At the rev-vdW-DF2 level, the band of the O-H stretch of OH bonded to Si (the higher in wavenumber of 2 such; one mode per cell) at the reacting site after the step Zn-O-H* + HfCl4 → Zn-O-HfCl3* + HCl (earlier: ZnMe2 binds at O-H and loses Me as CH4, then H2O replaces the grafted group's Me with OH, releasing CH4) on α-cristobalite SiO2(101) surface with 4.9 single silanol groups per nm² (A_cell = 1.6 nm²) (remark: the product may have lower forms) shows a d_avg of the bonds involved in the stretching mode of 0.972 angstrom.